Computed values

HSE06 predicts that NbTiSi4 (P-1, no. 2) has a bulk modulus of 157 GPa. PBEsol predicts that RuFe2Nb9 (C2/m, no. 12) (+2% equibiaxial strain in (001)) has a density of states within about 0.4 eV of the Fermi level of 0.823 states/eV per atom, an energy relative to the unstrained cell of 11.08 meV/atom and a mean in-plane stress, positive in tension of 5.429 GPa. HSE06+D3 predicts that SrCaI4 (P2/m) (-2% biaxial strain in the (100) plane) has a calculated smallest direct gap of 4.741 eV, an energy relative to the unstrained cell of 3.401 meV/atom and a mean in-plane stress, positive in tension of -0.618 GPa. r²SCAN+rVV10 gives InSe2 (C2/m, no. 12) a volume of 26.1 Å³/atom. When Pb2O3 (P21/c) is measured, the formation enthalpy is -491.7 kJ/mol (298 K). MACE-MPA-0 (machine-learned potential) gives Pb2O3 (P21/c, no. 14) an energy of formation of -1.13 eV/atom. rVV10 predicts that CdPbBr2I2 (C2/m, no. 12) (+3.38% shear deformation between [010] and [001]) has an energy relative to the unstrained cell of 1.392 meV/atom and a shear stress of 0.365 GPa. TM gives Al3InN3P (Pm, no. 6) (remark: doubtful: it includes the strain energy of another functional's geometry) an energy of formation of -0.74 eV/atom. OFR2 gives Ba2HfSe4 (I4/mmm) a hole mass (harmonic mean over directions) of 0.764 m_e.